orthorhombic BiSeI (Pnma); derived from G0W0 from r²SCAN (with r²SCAN's spin-orbit coupling added); calculated abs(Eg(G0W0+SOC) − 2.3 eV): 0.69 eV
monoclinic SbSI (C2/m); derived from G0W0 from r²SCAN (with r²SCAN's spin-orbit coupling added); calculated abs(Eg(G0W0+SOC) − 2.3 eV): 0.31 eV